First-principles data

Compound; System; Functional; Remark; ¹⁷O quadrupolar coupling constant C_Q [MHz]
amorphous In-Ga-Zn oxide (In:Ga:Zn = 1:1:2); "O atom (bonded to 1 In, 1 Ga and 1 Zn; 2.68 Å from the defect) at interstitial H (charge -1; as a hydroxyl; nearest metals Zn at 2.4 Å, Zn at 2.5 Å, Zn at 2.6 Å, Zn at 2.7 Å and In at 2.8 Å)"; LAK on r2SCAN geometries; "such values missed their lab check; a learned potential made the glass; it may ionize in a larger cell; metals trap two of the electrons, and in HSE06 such forms are almost never as stable as charge +1"; -4.91